Crystal	System	Method	Nearest surface Ru distance from adsorbate C [angstrom]	Nearest surface Ru distance from adsorbate O [angstrom]	Maximum C-H bond length within the adsorbate [angstrom]	Intramolecular C–C bond length of the adsorbed species [angstrom]	C–O bond length in the adsorbate [angstrom]	O–H bond length in the adsorbate [angstrom]
CH2CH2OH adsorbed on Ru(0001) precovered with 1.3 dmpd per nm²	1.59 nm² cell, dmpd: 2,4-dimethylpentadienyl	rev-vdW-DF2	2.17	2.23	1.11	1.51	1.47	0.98